First-principles data

We ran HSE06-D3(BJ)//r2SCAN+rVV10 with a ωB97M-V cluster correction on the etch step (*O)2SiF2 + CF3(g) → (*O)SiF2• + *OCF3 (CF3• breaking the Si-O back bond, from the O side; once the site has reacted with 1 HF) on α-cristobalite SiO2(101) surface with a coverage of 4.9 F/nm² (1.63 nm² cell) (remark: not checked against measurements) and found that its reactant adsorption energy (negative if bound) is -0.16 eV.